## ZrNbN$_2$ in P$\bar{6}$m2, (11$\bar{2}$0)-oriented surface, d$_{slab}$ = 6.1 Å
GGA-PBE results
surface energy: 2.26 J/m^2

## ordered Ge$_{0.5}$Si$_{0.5}$O$_2$ in P2$_1$, (001)-oriented surface, d$_{slab}$ = 14.1 Å
LDA results
remark: doubtful: it includes the strain energy of another functional's geometry
surface energy: 1.81 J/m^2

## B2 AlNi, (110)-oriented surface, d$_{slab}$ = 4.1 Å
LDA results
remark: doubtful: it includes the strain energy of another functional's geometry
surface energy: 2.20 J/m^2

## monoclinic zirconium(IV) oxide in P2$_1$/c, (010)-oriented surface, d$_{slab}$ = 10.5 Å
vdW-DF-cx results
surface energy: 2.73 J/m^2
expt.: ZrO2 (monoclinic, P21/c): mean surface energy = 3.4 J/m² (surface enthalpy, anhydrous surface, averaged over facets, calorimetry on nanoparticles)

## BiSb$_3$S$_2$Te$_4$ in Cm, (010)-oriented surface, d$_{slab}$ = 4.2 Å
GGA-PBE results
surface energy: 0.15 J/m^2

## Ba$_2$TiO$_4$ (dibarium titanate) in I4/mmm, (001)-oriented surface, d$_{slab}$ = 6.7 Å
GGA-PBEsol results
remark: doubtful: it includes the strain energy of another functional's geometry
surface energy: 0.43 J/m^2

## CuPt-ordered Ga$_{0.5}$Al$_{0.5}$As in R3m, (11$\bar{2}$0)-oriented surface, d$_{slab}$ = 8.0 Å
PET-OMAD-S+D3(BJ) (machine-learned potential) results
surface energy: 0.99 J/m^2

## ordered Ga$_{0.75}$Al$_{0.25}$As in Cm, (010)-oriented surface, d$_{slab}$ = 6.1 Å
MACE-MPA-0 (machine-learned potential) results
surface energy: 0.60 J/m^2